hexagonal MoTe2(0001) with a MgO(100) overlayer; r2SCAN+rVV10 with HSE06 band edges; barrier height for holes going from MgO to MoTe2: -1.24 eV; barrier height for electrons going from MoTe2 to MgO: 4.24 eV